DFT results

orthorhombic-phase Hf0.5Zr0.5O2 with TiN(111) top and bottom electrodes and 5.6 O atoms added per nm², Ti atom (bonded to 7 O at 2.08 to 2.23 Å and 1 Zr at 2.62 Å; 3.1 Å from the defect's centre; 2.5 Å into the orthorhombic Hf0.5Zr0.5O2 from the electrode's outer plane that the polarization points towards) at Al on N's site (in the electrode's outer plane that the polarization points towards) in a stack by PBEsol ΔSCF on r²SCAN geometries (remark: atoms' shifts narrowly missed their lab check; one small model of the interface; the oxide has a head-to-head domain wall; includes a wider rearrangement of the stack; atoms move off their sites) => Ti 2p core-level shift relative to the same atom in the defect-free structure -0.17 eV, Ti 2p initial-state shift referenced to the same atom without the defect -0.54 eV, contribution of final-state screening to the titanium 2p XPS shift compared with the same atom without the defect 0.37 eV
fcc Ir(100) slab with one S adsorbate atom per surface supercell, lateral cell area of 118 Å² by PBEsol + Boltzmann transport (remark: the same calculation in r2SCAN missed its lab check) => 1 − p, with p the Fuchs specularity parameter (0 for specular reflection) 0.457, Δρ·d per surface, thick-film limit 3.35 μΩ cm nm, defect cross-section for diffuse scattering 22.9 Å², Δ(ρd) at 1 defect/nm², relative to the clean surface 1.68 μΩ cm nm
wurtzite GaN alloyed with La at 33.3% of the cation sites, (0001)-oriented film at -2% biaxial strain, single Ga32La16N48 special quasirandom structure by r²SCAN+rVV10 => Bader charge of Ga (average) 1.59 e, Bader charge of La (average) 1.82 e, Bader charge of N (average) -1.67 e
reaction SnO(g) → Sn(g) + O(g) by CCSD(T)//ωB97X-D3(BJ) (remark: not checked against measurements; an atom's spin-orbit lowering may be too small) => ΔE_diss(0 K) 5.48 eV
amorphous InGaZnO4 of low density (5.24 g/cm³), In atom (bonded to 5 O at 2.04 to 2.29 Å), defect-free, quenched sample 3 by r²SCAN with semicore states (remark: such values missed their lab check, which had only other elements; a learned potential made the glass; the sign means little, as η is near 1) => C_Q(¹¹⁵In) 156 MHz
gas-phase dissociative ionization e⁻ + AlMe2(OSiMe3) → AlMe2⁺ + OSiMe3 + 2 e⁻ by ωB97M-V//ωB97X-D3(BJ) (remark: not checked against measurements) => thermochemical onset at 0 K 11.93 eV
gas-phase dissociative ionization e⁻ + SbH2(tBu) → SbH(tBu) + H⁺ + 2 e⁻ by PBE0-D3(BJ)//ωB97X-D3(BJ) (remark: not checked against measurements) => thermochemical onset at 0 K 16.36 eV
W(110) (clean surface), bis(tert-butylimido)bis(dimethylamido)molybdenum adsorbed on a full inhibitor layer of butylphosphonic acid (bound by BuPO3H2 → PC4H10O3* + ½ H2; 5.4 per nm²), in-plane cell area 1.48 nm² by rev-vdW-DF2//r²SCAN+rVV10 (remark: not checked against measurements; the reference layer relaxed to a lower form) => adsorption energy of the intact molecule, negative when bound -0.62 eV
SiO2 (amorphous), reaction Si-O + HF → Si-F + H-O of one molecule with one Si-O bond, one representative site, d(Si–O) = 1.63 Å, ∠Si–O–Si = 126°, attacked Si bound to 4 O, leaving O to 2 Si by transition-state theory on r²SCAN+rVV10 (remark: not checked against measurements; a learned potential made the glass; the highest of 2 saddles; no tunnelling or back reaction) => log₁₀(k0/s⁻¹) at 900 °C, with the zero-point term absorbed into the prefactor k0 12.0
AlAs (F-43m, no. 216), substitutional P on the As site at the (111) intrinsic stacking fault, q = 0 by r2SCAN => Bader charge of P at the site nearest the fault plane -2.21 e, dNN(P), site closest to fault plane 2.398 Å, Q_Bader(P), far from the fault -2.20 e, shortest interatomic distance to P at a site far from the fault 2.397 Å, ΔV_rel at a site remote from the fault plane -5.0 Å3
O dangling bond with a single Al back neighbor near the interface of an amorphous Al2O3 film on monolayer MoS2, 0.3 Å deep in a-Al2O3, measured from interface 2 by HSE06+D3(BJ) (remark: one site in one model; a nearby site is lower; a lower state of another sort isn't counted; includes a wider rearrangement of the stack; this method missed its lab check) => thermodynamic charge transition level ε(+1/-1) relative to the valence band maximum of monolayer MoS2 1.56 eV
zinc-blende InP (F-43m, no. 216), Si_{i}, N_defect = 1e20 cm^-3, charge state +2, free-carrier scattering omitted by r²SCAN + T-matrix and Boltzmann transport (remark: this method missed its lab check on dopants that give free carriers; the defect's scattering is probably a little low) => average phonon-defect scattering rate at 0.5 THz 0.014 ns⁻¹, average phonon-defect scattering rate at 1 THz 0.70 ns⁻¹, average phonon-defect scattering rate at 1.5 THz 19 ns⁻¹, average phonon-defect scattering rate at 2 THz 73 ns⁻¹, average phonon-defect scattering rate at 3 THz 140 ns⁻¹
Si(100)-(2×1), with one OH and one H on each dimer, and every OH on the same side of the row, etch step (*Si)2(*SiH)Si(OH) + H2O(g) + H2O(g) → (*Si)(*SiH)Si(OH)2 + *SiH + H2O(g) (H2O breaking the Si-Si back bond, with a second H2O as the proton's relay), 1.18 nm² cell by transition-state theory on rev-vdW-DF2//r²SCAN+rVV10 (remark: r2SCAN+rVV10 missed its lab check on barriers; a higher saddle may lie on the way) => log10 k_ads→TS (s⁻¹) at 25 °C, adsorbed state as reactant -14.7, log10 k_ads→TS (s⁻¹) at 250 °C, adsorbed state as reactant -3.4, log10 k_ads→TS (s⁻¹) at 600 °C, adsorbed state as reactant 2.6
(110) surface of molybdenum with a 2×1 superstructure of oxygen in threefold hollows at half-monolayer coverage, surface Mo atom (bonded to O and 10 Mo, and to N of the adsorbate; 0.9 Å below the adsorbate-free surface's top heavy atom) beside reacted Ta(NMe2)5 (split into C8H24N4Ta (on Mo and O) and C2H6N (on Mo)), adsorbed at a surface density of 0.89 × 10¹⁴ per cm² by PBEsol ΔSCF on r²SCAN+rVV10 geometries (remark: its lab check passed, but had no case like this; other products may be lower) => BE(Mo 3d5/2) relative to the Fermi edge with single-line experimental calibration 228.11 eV, Mo 3d5/2 CLS relative to the substrate component 0.21 eV
In-Zn-O in the amorphous phase (In:Zn at. ratio 1:1), defects: none by r²SCAN ΔSCF (remark: such values missed their lab check; a learned potential made the glass) => change in the mean binding-energy difference O 1s less In 3d (relative to crystalline In2O3, mean over 4 quenched samples) -0.04 eV, change in the mean binding-energy difference O 1s less In 3d (relative to crystalline In2O3, lowest of 4 quenched samples) -0.14 eV, change in the mean binding-energy difference O 1s less In 3d (relative to crystalline In2O3, highest of 4 quenched samples) 0.04 eV, 1-standard-deviation spread of the change in the mean oxygen 1s minus indium 3d binding energy difference over 4 quenched samples 0.09 eV, change in the mean binding-energy difference O 1s less Zn 2p (relative to crystalline ZnO, mean over 4 quenched samples) -0.52 eV, change in the mean binding-energy difference O 1s less Zn 2p (relative to crystalline ZnO, lowest of 4 quenched samples) -0.57 eV
otherwise clean Si(001)-2×1, with one C atom in the nearest like top site that isn't bonded to the site, reaction H* + H* → H2(g) (recombinative desorption) at neighbouring atoms of two dimers in one row (Si-H and Si-H), 2.36 nm² cell by RPBE//r²SCAN+rVV10 (remark: not checked against measurements; a bare dimer is flat rather than buckled in some state; a state with two lone dangling bonds may have a lower, spin-polarized form) => energy change of reaction, final state = separated products 1.43 eV, ΔE(ads. products), pre-desorption reaction energy 1.88 eV
unsupported 6-cation-layer Hf0.5Zr0.5O2 (110) slab cleaved from the tetragonal P42/nmc phase, indexed on a 3.6 × 3.6 × 5.2 Å cell, Hf and Zr in alternate planes, 2×1 cell, bare, held to its symmetry by r²SCAN on r²SCAN+rVV10 geometries (remark: not checked against measurements; keeps its phase only while its symmetry is held) => surface energy γ (mean of both faces) 1.92 J/m^2, energy with respect to the bulk monoclinic (P21/c) phase 637.7 meV per cation, absolute value of the vacuum-level discontinuity across the film 0.00 eV
silicon vacancy (V_Si) near the interface of SiO2 with (001)-oriented Si0.75Ge0.25 coherently strained to silicon, 2.0 Å into the Si0.75Ge0.25 from interface 2, site bonded to 4 Si by HSE06 (remark: one site in one model; one charge is only metastable; the defect moves or rebonds away from this site; includes a wider rearrangement of the stack; not converged with the cell's size; this method missed its lab check) => thermodynamic charge-state transition energy (0/-1) measured from the valence band top of amorphous SiO2 5.68 eV, E_CBM(a-SiO2) − ε(0/-1) 1.79 eV, Et − Ev (0/-2), Si0.75Ge0.25 1.22 eV, EC − Et (0/-2, Si0.75Ge0.25) -0.30 eV, thermodynamic charge-state transition energy (0/-2) measured from the valence band top of amorphous SiO2 5.61 eV, E_CBM(a-SiO2) − ε(0/-2) 1.86 eV
I atom loss from gaseous CHBrI to form CHBr by CCSD(T)//ωB97X-D3(BJ) (remark: not checked against measurements; a ground state's spin is unsure; spin-contaminated) => ΔE_diss(0 K) 2.36 eV
gaseous Ti(GeH3)Cl3⁻, doublet, anion of: trichloro(germyl)titanium by ωB97X-D3(BJ) => charge on the Ti atom from Hirshfeld population analysis (HPA) 0.22 e, Hirshfeld charge on the germyl ligand -0.33 e, lowest Hirshfeld partial charge on any Cl atom -0.30 e, most positive Hirshfeld charge on a single Cl atom -0.27 e, Hirshfeld spin density on Ti 0.92, Hirshfeld spin population on the germyl ligand 0.01
In-Ga-O in the amorphous phase (In:Ga at. ratio 2:1), Ga atom (bonded to 6 O; 3.77 Å from the defect) at interstitial H (charge -1; as a hydroxyl; nearest metals Ga at 2.3 Å, In at 2.6 Å, Ga at 2.7 Å, In at 3.0 Å and Ga at 3.5 Å) by r2SCAN (remark: such values missed their lab check; a learned potential made the glass; it may ionize in a larger cell; metals trap two of the electrons, and in HSE06 such forms are almost never as stable as charge +1; includes a lasting rearrangement of the glass) => C_Q (e²qQ/h) of ⁷¹Ga 9.3 MHz, asymmetry parameter of the nuclear quadrupole interaction 0.45
slab model of the orthorhombic Pbcn HfO2 (100) surface (free-standing, 6 cation layers), Miller indices based on a 4.9 × 5.7 × 5.2 Å unit cell, relaxed in-plane lattice constants, areas taken before relaxation, unpassivated by HSE06 on r²SCAN+rVV10 geometries (remark: not checked against measurements) => surface energy γ (mean of both faces) 1.85 J/m^2, energy with respect to the bulk monoclinic (P21/c) phase 638.0 meV per cation, ΔE_bulk of the parent phase relative to the m-phase (P21/c) 65.5 meV per cation, absolute value of the vacuum-level discontinuity across the film 0.00 eV
bixbyite In2O3 (Ia-3), Se on O's site, neutral by PBEsol (partly with r²SCAN force constants) + T-matrix and Boltzmann transport (remark: the same calculation in r2SCAN missed its lab check) => κL at 300 K with 1 × 10¹⁷ defects/cm³ 12.8 W m⁻¹ K⁻¹, κ_lat(300 K) at a defect concentration of 1×10¹⁸ cm⁻³ 12.7 W m⁻¹ K⁻¹, κ_lat(300 K) at a defect concentration of 1×10¹⁹ cm⁻³ 12.3 W m⁻¹ K⁻¹, lattice thermal conductivity at 300 K for a defect concentration of 1 × 10²⁰ cm⁻³ 10.1 W m⁻¹ K⁻¹, κL at 300 K with 1 × 10²¹ defects/cm³ 6.03 W m⁻¹ K⁻¹
ZrSi2 (Cmcm, no. 63), off-center substitutional Ti at the Si site, Si 4c site with nearest-neighbor Si at 2.39 Å by PBEsol (remark: not checked against measurements) => ΔEf relative to the most stable Ti site (Zr-rich limit set by E_f = 0 for a native defect) 0.00 eV, ΔEf relative to the most stable Ti site (Si-rich limit set by E_f = 0 for a native defect) 4.57 eV, formation energy relative to the most stable Ti site, at the midpoint of the chemical potential range 1.83 eV
reaction Me-amd* + HI* → HMe-amd* + I* on Ru(0001), HMe-amd: N,N'-dimethylacetamidine, Me-amd: N,N'-dimethylacetamidinate by optB88-vdW//rev-vdW-DF2 (remark: not checked against measurements) => reaction energy E_rxn, non-interacting separate adsorbates -1.97 eV
amorphous In-Ga-Zn-O (In:Ga:Zn = 1:1:4), metal atom (of those within 4 Å) whose 1s level changes most at interstitial H (charge +1) by r²SCAN ΔSCF (remark: not checked against measurements; a learned potential made the glass; some sites include a lasting rearrangement of the glass) => site-to-site variation (1σ) in the Zn 2p core-level shift across the 8 sites where the atom in question is Zn 0.44 eV
gaseous SiCl(OMe)3⁻, doublet, anion of: chlorotrimethoxysilane by ωB97X-D3(BJ) (remark: the ion is at best metastable) => vibrational zero-point energy 3.498 eV
amorphous In-Ga-Zn-O (In:Ga:Zn = 1:3:6), O atom (neighbours Ga at 1.90 Å (which has 3 O), Zn at 2.00 Å (4 O), Zn at 2.04 Å (5 O), Zn at 2.04 Å (4 O); 2.76 Å from the defect) at an O vacancy (charge +1; the missing O was bonded to 1 Ga and 3 Zn; nearest metals Ga at 1.6 Å, Zn at 2.0 Å, Zn at 2.0 Å, Zn at 2.6 Å and Zn at 3.5 Å) by HSE06 on r²SCAN geometries (remark: not checked against measurements; a learned potential made the glass; this form is never the stable one in HSE06) => Fermi contact coupling A_iso of ¹⁷O -44.5 MHz, ¹⁷O HFC tensor principal value of least magnitude -34.9 MHz, principal ¹⁷O hyperfine coupling constant of intermediate magnitude -35.2 MHz, ¹⁷O hyperfine tensor eigenvalue of greatest magnitude -63.5 MHz
Ru2Si (Pnma, no. 62), suspended 0.45 nm diameter [001]-oriented nanowire, Ru6Si3 per period, 9 atoms in total by r2SCAN (remark: partly reconstructed from the ideal cut; magnetic here, unlike the bulk, perhaps spuriously; a lower magnetic state may have been missed) => computed band gap 0.15 eV
AlH(CH3)2 adsorbed on Al/Co-terminated CoAl(110) by optB88-vdW//rev-vdW-DF2 (remark: the same calculation in rev-vdW-DF2 missed its lab check; some starts fell apart, so it may be short-lived) => surface binding energy of the adsorbate, Eb (negative if bound) -2.49 eV, E_f [reference phases: Al(s), CH4(g), H2(g)] -0.88 eV
YAl3N4 (Cm, no. 8), S_{N}, ordered compound, not a random alloy, Wyckoff site 2a, 4 × Al at d_avg = 2.02 Å by DD-RSH-CAM => distance between S and its nearest neighbor Al in the +1 charge state 2.33 Å, magnitude of the S displacement from its lattice site for defect charge +1 0.07 Å
the gas-phase dissociative electron attachment e⁻ + MoMeCl3 → MoMeCl2 + Cl⁻ by B2GP-PLYP-D3(BJ)//ωB97X-D3(BJ) (remark: not checked against measurements) => thermochemical onset at 0 K 0.33 eV